1. YRh2Si2 (I4/mmm), (001) surface: PET-MAD adsorption energy of whole N2 by a learned potential, which relaxed the structures -1.32 eV, energy of N2's fragments side by side by a learned potential, which relaxed the structures -2.40 eV
2. AsRhTh (11-20) (P6_3/mmc): PET-MAD adsorption energy of whole N2 by a learned potential, which relaxed the structures -0.62 eV
3. CsCl-type RuTi (110): PET-MAD adsorption energy of whole N2 by a learned potential, which relaxed the structures -1.52 eV
4. DyCo2B2 (I4/mmm), (001) surface: PET-MAD adsorption energy of whole N2 by a learned potential, which relaxed the structures -0.75 eV, energy of N2's fragments side by side by a learned potential, which relaxed the structures -2.37 eV
5. ScNi4Cu (P-6m2), (10-10) surface: PET-MAD adsorption energy of whole N2 by a learned potential, which relaxed the structures -1.55 eV
6. D022 MoNi3 (112): PET-MAD adsorption energy of whole N2 by a learned potential, which relaxed the structures -0.57 eV
7. Sc2Pd2Pb (P4/mbm), (201) surface: PET-MAD adsorption energy of whole N2 by a learned potential, which relaxed the structures -0.51 eV
8. IrOsPSiTh (001) (P4/nmm): PET-MAD adsorption energy of whole N2 by a learned potential, which relaxed the structures -2.01 eV